Calculated properties

PBEsol ΔSCF on r2SCAN+rVV10 geometries predicts that an O atom (bonded to H and C; donating an H bond to O) of intact adsorbed HCOOH on hydroxylated monoclinic HfO$_{2}$ (001) facet with 7.6 μ-OH groups per nm² (coverage 0.95 per nm²) (remark: its lab check passed, but had no case like this; at best metastable, as a reacted form is lower) has an O 1s core-level binding energy (CLBE, from the surface's pre-adsorption vacuum level, aligned to one measured peak) of 539.07 eV and an O 1s binding energy shift relative to the substrate peak of 3.66 eV.